crystal; symmetry; case; functional; remark; result
sinoite (disilicon dinitride oxide); -; O-vacancy pair (O_N–V_Si), charge -2, spin 1/2, about C1 symmetry, nucleus: O with 2 Si at 1.63 to 1.67 Å, 2.63 Å from the atom with the most spin; PBEsol on HSE06 geometries; -; "isotropic part of the ¹⁷O hyperfine tensor -1.93 MHz; uniaxial hyperfine constant b of the oxygen-17 nucleus (A∥ = a + 2b) -2.08 MHz; nuclear quadrupole coupling constant of ¹⁷O -5.63 MHz; Voronoi atomic spin population ρ 0.010 electrons"
quartz (silicon(IV) oxide); P3_221, no. 154; Ge-N pair (Ge_Si–N_O), charge +1, spin 1, about C1 symmetry, nucleus: O with 2 Si at 1.58 to 1.64 Å, 2.6 Å from the atom with the most spin; r²SCAN on HSE06 geometries; in a test radical the isotropic part was over 25% off the all-electron value; "isotropic part of the ¹⁷O hyperfine tensor -8.06 MHz; uniaxial hyperfine constant b of the oxygen-17 nucleus (A∥ = a + 2b) -6.81 MHz"
zincite (zinc monoxide); -; Cu-N pair (Cu_Zn–N_O), charge 0, spin 1, about C1 symmetry, nucleus: O with 4 Zn at 1.96 to 1.99 Å, 3.72 Å from the atom with the most spin; DD-PBE0 on HSE06 geometries; -; "isotropic part of the ¹⁷O hyperfine tensor -2.82 MHz; uniaxial hyperfine constant b of the oxygen-17 nucleus (A∥ = a + 2b) -2.64 MHz; nuclear quadrupole coupling constant of ¹⁷O -0.63 MHz; Voronoi atomic spin population ρ 0.027 electrons"
alpha-aluminum(III) oxide; R-3c, no. 167; C-vacancy pair (C_Al–V_Al), charge +2, spin 2, about C1 symmetry, nucleus: O with 4 Al at 1.87 to 2.00 Å, 4.9 Å from the atom with the most spin; PBEsol on HSE06 geometries; the ground state is unsure; "isotropic part of the ¹⁷O hyperfine tensor -4.67 MHz; uniaxial hyperfine constant b of the oxygen-17 nucleus (A∥ = a + 2b) -6.34 MHz; nuclear quadrupole coupling constant of ¹⁷O 3.01 MHz; Voronoi atomic spin population ρ 0.160 electrons"
InGaZnO4; P2/m; F on O's site next to interstitial F, Ga and Zn ordered in rows, charge +1, spin 1/2, on the O site with 2 Ga and 2 Zn at a mean 1.99 Å, about C1 symmetry, nucleus: O with 1 Ga at 1.90 Å and 2 Zn at 2.00 to 2.02 Å, 2.29 Å from the atom with the most spin; r²SCAN on HSE06 geometries; in a test radical the isotropic part was over 25% off the all-electron value; "isotropic part of the ¹⁷O hyperfine tensor -84.2 MHz; uniaxial hyperfine constant b of the oxygen-17 nucleus (A∥ = a + 2b) -68.2 MHz"
monoclinic HfO2; P21/c; N on O's site next to N on O's site, charge -1, spin 1/2, on the O site with 4 Hf at a mean 2.20 Å and the O site with 4 Hf at a mean 2.20 Å, about Ci symmetry, nucleus: O with 3 Hf at 2.03 to 2.11 Å, 2.94 Å from the atom with the most spin, mean of 2 alike; DD-PBE0 on HSE06 geometries; this charge is never the stable one; "isotropic part of the ¹⁷O hyperfine tensor -2.67 MHz; uniaxial hyperfine constant b of the oxygen-17 nucleus (A∥ = a + 2b) -1.14 MHz; nuclear quadrupole coupling constant of ¹⁷O -0.72 MHz; Voronoi atomic spin population ρ 0.005 electrons"
beta-gallium sesquioxide; C2/m, no. 12; Zn-on-Ga substitution (Zn_Ga), charge +1, spin 1, on the Ga site with 4 O at a mean 1.84 Å, about Cs symmetry, nucleus: O with 2 Ga at 1.91 to 2.04 Å and 1 Zn at 2.01 Å, with the most spin, mean of 2 alike; DD-PBE0 on HSE06 geometries; -; "isotropic part of the ¹⁷O hyperfine tensor -35.9 MHz; uniaxial hyperfine constant b of the oxygen-17 nucleus (A∥ = a + 2b) -56.4 MHz; nuclear quadrupole coupling constant of ¹⁷O -9.85 MHz; Voronoi atomic spin population ρ 0.722 electrons"
hafnon (hafnium(IV) silicate); -; antisite Si on the Hf sublattice (Si_Hf), charge -1, spin 1/2, about C1 symmetry, nucleus: O with 1 Si at 1.60 Å and 1 Hf at 2.15 Å, 2.41 Å from the atom with the most spin; r²SCAN on HSE06 geometries; in a test radical the isotropic part was over 25% off the all-electron value; "isotropic part of the ¹⁷O hyperfine tensor -98.3 MHz; uniaxial hyperfine constant b of the oxygen-17 nucleus (A∥ = a + 2b) -7.91 MHz"
C-type yttrium sesquioxide; -; oxygen divacancy (V_O–V_O), charge +1, spin 1/2, about C2 symmetry, nucleus: O with 4 Y at 2.18 to 2.35 Å, 5.45 Å from the atom with the most spin, mean of 2 alike; PBEsol on HSE06 geometries; -; "isotropic part of the ¹⁷O hyperfine tensor -5.48 MHz; uniaxial hyperfine constant b of the oxygen-17 nucleus (A∥ = a + 2b) -0.97 MHz; nuclear quadrupole coupling constant of ¹⁷O -0.69 MHz; Voronoi atomic spin population ρ 0.007 electrons"
rutile GeO2; P42/mnm; N on O's site next to a vacancy of O, charge +2, spin 1/2, about C2v symmetry, nucleus: O with 3 Ge at 1.88 to 1.92 Å, 2.58 Å from the atom with the most spin, mean of 4 alike; PBEsol on HSE06 geometries; -; "isotropic part of the ¹⁷O hyperfine tensor -4.97 MHz; uniaxial hyperfine constant b of the oxygen-17 nucleus (A∥ = a + 2b) -6.51 MHz; nuclear quadrupole coupling constant of ¹⁷O 7.26 MHz; Voronoi atomic spin population ρ 0.035 electrons"
ordered Hf0.5Zr0.5O2; Pc, no. 7; N-on-O substitution (N_O), polar orthorhombic phase, Hf and Zr in alternate (001) planes, charge 0, spin 1/2, on the O site with 2 Hf and 1 Zr at a mean 2.11 Å, about C1 symmetry, nucleus: O with 2 Zr at 2.13 to 2.26 Å and 2 Hf at 2.14 to 2.24 Å, 2.78 Å from the atom with the most spin; HSE06 hybrid DFT; this charge is never the stable one; "isotropic part of the ¹⁷O hyperfine tensor -11.4 MHz; uniaxial hyperfine constant b of the oxygen-17 nucleus (A∥ = a + 2b) -4.40 MHz; nuclear quadrupole coupling constant of ¹⁷O -1.55 MHz; asymmetry parameter of the electric-field-gradient (EFG) tensor 0.29; Voronoi atomic spin population ρ 0.026 electrons; spin-up minus spin-down s occupation in the atom's PAW sphere 0.001 electrons"
bixbyite diindium trioxide; Ia-3, no. 206; N at an interstitial site (N_i), charge +1, spin 1, about C1 symmetry, nucleus: O with 4 In at 2.17 to 2.23 Å, 2.72 Å from the atom with the most spin; r²SCAN on HSE06 geometries; in a test radical the isotropic part was over 25% off the all-electron value; "isotropic part of the ¹⁷O hyperfine tensor -4.76 MHz; uniaxial hyperfine constant b of the oxygen-17 nucleus (A∥ = a + 2b) -2.63 MHz"
MgO; Fm-3m; C on O's site, charge +3, spin 1/2, about Cs symmetry, nucleus: O with 6 Mg at 1.90 to 2.20 Å, 3.09 Å from the atom with the most spin, mean of 2 alike; r²SCAN on HSE06 geometries; "this charge is never the stable one; in a test radical the isotropic part was over 25% off the all-electron value"; "isotropic part of the ¹⁷O hyperfine tensor -2.78 MHz; uniaxial hyperfine constant b of the oxygen-17 nucleus (A∥ = a + 2b) -1.57 MHz"
baddeleyite (zirconium(IV) oxide); -; C at an interstitial site (C_i), charge +3, spin 1/2, about C1 symmetry, nucleus: O with 4 Zr at 2.10 to 2.32 Å, 2.48 Å from the atom with the most spin; PBEsol on HSE06 geometries; this charge is never the stable one; "isotropic part of the ¹⁷O hyperfine tensor -16.2 MHz; uniaxial hyperfine constant b of the oxygen-17 nucleus (A∥ = a + 2b) -6.02 MHz; nuclear quadrupole coupling constant of ¹⁷O -1.18 MHz; Voronoi atomic spin population ρ 0.044 electrons"
rutile (titanium(IV) oxide); -; Fe-on-Ti substitution (Fe_Ti), charge +1, spin 3/2, about C2v symmetry, nucleus: O with 3 Ti at 1.88 to 2.20 Å, 4.34 Å from the atom with the most spin; PBEsol on HSE06 geometries; "this charge is never the stable one; the ground state is unsure"; "isotropic part of the ¹⁷O hyperfine tensor 0.17 MHz; uniaxial hyperfine constant b of the oxygen-17 nucleus (A∥ = a + 2b) 0.19 MHz; nuclear quadrupole coupling constant of ¹⁷O -2.02 MHz; Voronoi atomic spin population ρ -0.001 electrons"